| Crystal | Symmetry | Method | Calculated lowest direct band-gap energy E_dir [eV] |
|---|---|---|---|
| orthorhombic MgO₅Sn₂ | Cmcm, No. 63 | LAK | 2.628 |
| InGaAlAs3 | Cm | HSE06@PBE | 1.280 |